First-principles data

| crystal | space group | system | method | remark | result |
|---|---|---|---|---|---|
| Be2ThSe4 | Cccm | start: r²SCAN | G₀W₀@r2SCAN | - | least direct gap by G0W0 from r2SCAN 2.20 eV; excess of the least direct gap over the band gap by G0W0 from r2SCAN 0.00 eV |
| ScTh2TaO8 | P2 | - | r²SCAN | - | formation energy -3.8 eV/atom |
| NbTe | Pmmn, orthorhombic | ISPIN = 1 | r2SCAN+rVV10 | - | formation energy -0.2 eV/atom |
| HfTaCN | P4/mmm, tetragonal | - | r²SCAN | - | net magnetic moment 0.0 μB/atom |
| Cs2CuNbTe4 | Fddd, orthorhombic | - | r2SCAN+rVV10 | without LO-TO splitting | highest zone-center phonon frequency 268 cm-1 |
| NdRe6Si2 | P4/mmm | - | r²SCAN | 4f moments left out | net magnetic moment 0.0 μB/atom |
| Ba2BiSb2 | Immm, orthorhombic | - | PBEsol | - | logarithmic mean energy of the phonons that couple 6.1 meV; London penetration depth without defects 83 nm; coherence length without defects 48 nm; spread of the superconducting gap over the Fermi surface 63 %; product of λ and the phonons' mean square energy 74 meV² |
| HfTiZn | I4mm, tetragonal | - | r²SCAN | - | formation energy -0.2 eV/atom |
| CsCuMgSe2 | I-4m2, tetragonal | - | HSE06 | - | net magnetic moment 0.0 μB/atom |
| Ta2BS2 | R-3m | - | r2SCAN+rVV10 | - | spin polarisation of the current, negative for the minority spin 0.0 %; root-mean-square Fermi velocity 6.79 10⁵ m/s; lowest plasma frequency of any direction 1.67 eV; resistivity times mean free path 18.1 10⁻¹⁶ Ω m²; resistivity times mean free path, along the best axis 12.8 10⁻¹⁶ Ω m²; resistivity times mean free path, along the worst axis 114.2 10⁻¹⁶ Ω m² |
| Pb2PaO4Cl | P4/mmm | - | r²SCAN | - | electronic permittivity 5.57; lowest optical vibration 45 cm⁻¹; highest vibration at Γ, with the longitudinal shift 582 cm⁻¹ |
| AgReO4 | Pnma, orthorhombic | - | HSE06 | - | computed least direct gap 4.51 eV |